DFT results

Q: What does optB86b-vdW give for ordered TaTe0.5Se0.5 (space group No. 187)?
A: The enthalpy of formation is 0.0 eV per atom.

Q: What does r2SCAN+rVV10 give for Cs2PdI6 (space group No. 225)?
A: The enthalpy of formation is -0.9 eV per atom.

Task: estimate the r2SCAN+rVV10 result for NiSe6Br2 (space group P-1).
Answer: enthalpy of formation -0.2 eV per atom

Task: estimate the r2SCAN result for SD-Li2PO2N.
Answer: enthalpy of formation -2.1 eV per atom